- zinc-blende GeC [F-43m]: HSE06@PBE calculated smallest direct gap 4.392 eV
- tetragonal Hf₂ZrGeO₈ [P4̄m2, tetragonal]: hybrid DFT (HSE06) calculated smallest direct gap 2.315 eV
- rhombohedral Sb₂Se₂Te [R3̄m, rhombohedral]: HSE06@PBE calculated smallest direct gap 0.505 eV
- orthorhombic ordered LaCl₁.₅I₁.₅ [Amm2, orthorhombic], ε = +1.5% along [100], all other strain components zero: HSEsol calculated smallest direct gap 2.781 eV